{"compound": "Ga4Se3S", "space_group": "P3m1", "method": "PBE+D3(BJ)", "lattice constant a [Å]": 3.739, "lattice constant c [Å]": 15.78, "density [g/cm³]": 4.762, "mean distance to the nearest neighbour [Å]": 2.445}